bare (010) surface of α-MoO3, ligand transfer O* + SOBr2 → O-SOBr* + Br*, which hands Br to a top Mo atom (originally bonded to 6 O), 1.29 nm^2 surface supercell / transition-state theory on HSE06-D3(BJ)//r2SCAN+rVV10 (remark: not checked against measurements; a higher saddle may lie on the way; a lower path may exist; the slab may be too thin) / log10 of the rate per vacant site in s⁻¹ for barrier crossing from the gas phase, 1 Torr and 150 °C: -15.3 / log10 of the rate per vacant site in s⁻¹ for barrier crossing from the gas phase, 1 Torr and 250 °C: -12.4 / log10 of the rate per vacant site in s⁻¹ for barrier crossing from the gas phase, 1 Torr and 350 °C: -10.4 / common logarithm of the elementary-step rate constant in s⁻¹ at 150 °C, referenced to the adsorbed state: -7.5 / common logarithm of the elementary-step rate constant in s⁻¹ at 250 °C, referenced to the adsorbed state: -3.8 / common logarithm of the elementary-step rate constant in s⁻¹ at 350 °C, referenced to the adsorbed state: -1.3
amorphous InZnO_x (In/Zn = 5/1), O atom (bonded to 4 In at 2.15 to 2.22 Å), undefected host, quenched structure no. 5 / HSE06 on r2SCAN geometries (remark: such values missed their lab check; a learned potential made the glass) / C_Q(¹⁷O): -2.89 MHz
(2×2)-O/Ru(0001) (0.25 ML, hcp hollow), N atom (in C8H20N2Si; bonded to 2 C and Si, and to Ru of the surface) of reacted SiH2(NEt2)2 (split into C8H20N2Si (on O and Ru) and 2 × H (on Ru)), adsorption density 0.57 nm⁻² / r2SCAN ΔSCF on r2SCAN+rVV10 geometries (remark: its lab check passed, but had no case like this; other products may be lower) / binding energy of the N 1s photoemission line (zero at the Fermi level, calibrated using one measured line): 398.49 eV
amorphous InGaO_x (In/Ga = 2/1), In atom (neighbours O at 2.05, 2.08, 2.16, 2.22 and 2.24 Å; nearest metal Ga at 3.12 Å), undefected host, quenched structure no. 5 / HSE06 ΔSCF on r2SCAN geometries (remark: not checked against measurements; a learned potential made the glass) / ΔBE(In 3d) relative to the In mean in the defect-free film: 0.23 eV